Computed values

compound & symmetry & method & EPC constant λ & electron mean free path at 300 K [nm] \\
\hline
ZrTaWMo & Pm & r²SCAN & 0.737 & 4.081 \\